Calculations on one H2O molecule in amorphous GeSe₂ network (saddle point at a single cell's diffusion bottleneck, whose center is 2.05 Å from the closest atom of the guest-free glass, closest contact d(H–Se) = 2.26 Å) with r²SCAN+rVV10 (remark: a learned potential made the glass; a lower path may be missing) yield an ω_harm of the guest (highest mode, fixed host) of 3640 cm-1, a rigid-host harmonic frequency ω of guest mode 2 (in descending order of frequency) of 3570 cm-1, a guest harm. vib. freq. (3rd highest, glass fixed) of 1600 cm-1, a 4th highest harmonic normal-mode frequency of the gas species with the glass network fixed of 460 cm-1, a 5th highest harmonic normal-mode frequency of the gas species with the glass network fixed of 360 cm-1 and a 6th highest harmonic normal-mode frequency of the gas species with the glass network fixed of 300 cm-1.
Calculations on an O atom (bonded to 3 In and 1 Zn at 2.01 to 2.24 Å) in amorphous oxide of In and Zn in the atomic ratio 5:1 (defect-free quenched configuration #4) with LAK on r²SCAN geometries (remark: such values missed their lab check; a learned potential made the glass) yield a ¹⁷O QCC (C_Q) of 2.45 MHz.
With PBEsol on HSE06 geometries, we obtain for Ba on Hf's site next to interstitial F in monoclinic HfO2 (P21/c) (charge 0, spin 1/2, about C1 symmetry, nucleus: Ba with 1 F at 2.40 Å and 7 O at 2.41 to 2.70 Å, part of the defect, 2.43 Å from the atom with the most spin) (remark: a lower, rearranged state exists; the isotropic part lacks core polarization) an isotropic ¹³⁷Ba hyperfine coupling a of 56.4 MHz and an anisotropic ¹³⁷Ba hyperfine parameter b (A∥ = a + 2b) of 63.4 MHz.
With r²SCAN, we obtain for the cobalt silicide CoSi₂ (Fm3̄m) (fluorite, sheared on the (111) plane in the [11̄0] direction, all other stresses relaxed to zero) a minimum eigenvalue of the acoustic tensor at 7% shear strain of 37.2 GPa and a minimum eigenvalue of the acoustic tensor at 10.5% shear strain of 24.6 GPa.
Calculations on an ordered monolayer of the alcohol C18H38O (R-OH → RO* + H*, R = octadecyl, H* on a surface anion) on bare (101̄0)-oriented AlN surface with rev-vdW-DF2 (remark: this kind of calculation missed its lab check) yield a grafting density giving the lowest per-molecule energy (of 2.59, 3.24 and 4.32) of 4.32 molecules/nm².
Calculations on a Ga atom (bonded to 4 O; 3.63 Å from the defect) at an O vacancy (charge +2; the missing O was bonded to 4 Zn; nearest metals Zn at 2.2 Å, Zn at 2.5 Å, Zn at 2.6 Å, Ga at 3.3 Å and Ga at 3.6 Å) in amorphous multicomponent oxide with In, Ga and Zn cations in a mole ratio of 1:1:2 with r²SCAN (remark: such values missed their lab check; a learned potential made the glass) yield a ⁷¹Ga C_Q of 8.5 MHz and a quadrupolar asymmetry of 0.86.
Calculations on an As–S defect pair (As_{Si}–S_{Si}) in diamond cubic Si (charge 0, spin 1/2, about Cs symmetry, nucleus: As with 3 Si at 2.37 Å, part of the defect, 4.01 Å from the atom with the most spin) with r²SCAN on HSE06 geometries (remark: the cell is far too small for this state) yield an eQV_zz/h at the ⁷⁵As nucleus of -101 MHz and an integrated spin magnetization in the atom's Voronoi volume of 0.007 electrons.
With r²SCAN, we obtain for Y substituting for Si (Y_{Si}) in 4H-SiC (P6₃mc) (at the k site of Si, total magnetic moment 0 μ_B for q = +1 and 1 μ_B for q = 0) (remark: the spin is unsure; may be a broken-symmetry spin state; one charge would lose its carrier to a band; such barriers missed their lab check, and real ones can be far lower) a classical barrier for hole capture at charge state 0 (configuration-coordinate diagram) of 0.10 eV and a Marcus barrier height for hole trapping at the defect with charge 0 of 0.08 eV.
With r²SCAN+rVV10, we obtain for WSSe (Se-W-S upward) atop WSSe (S-W-Se upward), AbA AbA stacked (strain: +4% biaxial, stacking order: bottom → top, anions: uppercase) (remark: not checked against measurements) an energy relative to AbA BcB stacking of 71.92 meV per unit cell and a vertical separation between the closest atomic planes of neighboring layers of 3.906 angstrom.
With HSE06, we obtain for Sn substituting for Ga (Sn_{Ga}) in gallium aluminum phosphide GaAl₃P₄ (P4̄3m) (ordered alloy) (remark: this method missed its lab check) a highest stable defect charge state of 1 e and a lowest thermodynamically stable charge state of 0.00 e.
Calculations on a Zn atom (with a share of the trapped electrons; neighbours O at 1.94, 1.97 and 2.01 Å; nearest metal In at 2.50 Å; 3.86 Å from the defect) at interstitial H (charge -1; as a hydroxyl; nearest metals Zn at 2.5 Å, Zn at 2.6 Å, Zn at 2.6 Å, Zn at 2.7 Å and In at 2.7 Å) in amorphous oxide of In and Zn in the atomic ratio 1:5 with r²SCAN (remark: such values missed their lab check; a learned potential made the glass; it may ionize in a larger cell; metals trap two of the electrons, and in HSE06 such forms are almost never as stable as charge +1; includes a lasting rearrangement of the glass; the sign means little, as η is near 1) yield a ⁶⁷Zn quadrupole coupling constant (C_Q) of -12.4 MHz and a quadrupolar asymmetry of 0.86.
With RPBE//rev-vdW-DF2, we obtain for Al(N(CH3)2)3 adsorbed on Al/Ni-terminated NiAl(110) precovered with 2.4 acac per nm² (1.64 nm² cell, acac: acetylacetonate) (remark: a rough estimate, and no saddle) a barrier to passage of the molecule through the surface layer, measured from the gas phase of 4.00 eV.
With r²SCAN, we obtain for a Ga atom (bonded to 4 O; 3.74 Å from the defect) at an O vacancy (charge 0; the missing O was bonded to 2 Ga and 1 Zn; nearest metals Ga at 1.5 Å, Ga at 1.6 Å, Zn at 2.2 Å, Zn at 3.6 Å and Zn at 3.6 Å) in amorphous multicomponent oxide with In, Ga and Zn cations in a mole ratio of 1:4:1 (remark: not checked against measurements; a learned potential made the glass; with the core hole its sign may differ) a Ga 1s BE shift (initial state only) vs. mean Ga BE of the defect-free film of 0.41 eV and a change in the atom's initial-state Ga 1s binding energy on introducing the defect of 0.09 eV.
Calculations on C trapped at a vacancy of N in V2N (P-31m) (the lowest of the inequivalent N sites) with PBEsol on rescaled r²SCAN geometries (remark: not checked against measurements; the lowest interstitial has a host atom off its site, which may take a high barrier to reach; in the undisturbed crystal it would dissolve less, bind to vacancies more strongly and perhaps move faster) yield a log₁₀(N_vac/N_host) for a trapped C fraction of 0.5 at T = 100 °C of -28.3, a log₁₀(N_vac/N_host) for a trapped C fraction of 0.5 at T = 400 °C of -15.7 and a log₁₀(N_vac/N_host) for a trapped C fraction of 0.5 at T = 800 °C of -9.8.
With r²SCAN+rVV10//rev-vdW-DF2, we obtain for Hf(NH2)Cp2 adsorbed on Hf/N-terminated HfN(100) (remark: the same calculation in rev-vdW-DF2 missed its lab check) an E_form using solid Hf and CH₄, NH₃ and H₂ gases as references of 8.09 eV.
With B3LYP-D4/C-PCM, we obtain for the aqueous cleavage of the Si-Ge bond of Si(SiH3)2(OH)-GeH3 (a cluster model of SiGe) by OH⁻ (3 further explicit waters, etchant at 1 mol/L, associative path) (remark: this method missed its lab check; ωB97M-V's barriers for Ge and SiGe are far above those from measured etch rates) a G(top) − G(bottom) at 25 °C for the two points that set the ωB97M-V barrier of 62.6 kJ mol⁻¹.